crystal, space group, system, functional, remark, result
K₂AlH₅, "P4/mmm, No. 123", "neutral missing hydrogen atom (VH) (2-fold site), 32-atom host supercell", r2SCAN+D3(BJ), -, M_tot per cell 1 μ_B; largest atomic spin magnetic moment 0.023 μ_B
Cs3FeBr5, I4/mcm, "Bi substituting for Fe, 1 in 4", SOGGA, "doubtful: the moment doesn't fit the electron count, so bands are partly filled on this k-mesh", M_tot per cell 11.95 μ_B; largest atomic spin magnetic moment 3.396 μ_B
AsS₂, "P2₁, No. 4", "substitutional vanadium on the arsenic site (site 3 of 4), site fraction 1/8", rVV10, -, M_tot per cell 2 μ_B; largest atomic spin magnetic moment 1.637 μ_B
stannite Cu₂ZnSnS₄, -, "substitutional beryllium on the tin site (BeSn), site fraction 1/4", sX-LDA, doubtful, M_tot per cell 1.998 μ_B